[PET-OMAD-S (machine-learned potential)] Y2TeSe in R3m, Cl substituting for Se, 1 in 7: substitution energy = 0.95 eV